Computed values

Ca4Sc4Ga2O13 [I-42m] by DFT (PBEsol) -> polycrystalline shear wave velocity 2.706 km/s, Debye temperature (elastic) 353.9 K
HfSiGe2O8 [Cmm2] by DFT (PBEsol) -> polycrystalline shear wave velocity 4.387 km/s, Debye temperature (elastic) 679.1 K
IrTi [Cmmm, orthorhombic] by vdW-DF-C09 -> polycrystalline shear wave velocity 2.452 km/s, Debye temperature (elastic) 335.6 K
Y2Ag5PtP2 [Fmm2] by PET-MAD-S 1.6 (machine-learned potential) -> polycrystalline shear wave velocity 2.055 km/s, Debye temperature (elastic) 254.6 K
Al4As2GaSb3 [I-4m2, tetragonal] by DFT (PBEsol) -> polycrystalline shear wave velocity 2.727 km/s, Debye temperature (elastic) 302.5 K
BiScSe3 [P21/m, monoclinic] by DFT (PBEsol) -> polycrystalline shear wave velocity 1.534 km/s, Debye temperature (elastic) 169.5 K
Sn3Si2 [Imm2] by DFT (PBEsol) -> polycrystalline shear wave velocity 2.542 km/s, Debye temperature (elastic) 276.1 K
GeSi5 [Imm2, orthorhombic] by DFT (PBEsol) -> polycrystalline shear wave velocity 4.568 km/s, Debye temperature (elastic) 550.6 K